Simulation summary

hybrid DFT (HSE06) gives HgCu2SiS2Se2 (Fmm2) a conduction-band effective mass of 0.17 m_e.

DFT (PBEsol) predicts that CdAlLi6Ca8 (Cmmm) has a near-Fermi-level density of states (DOS, window half-width ≈ 0.4 eV) of 0.806 states/eV per atom.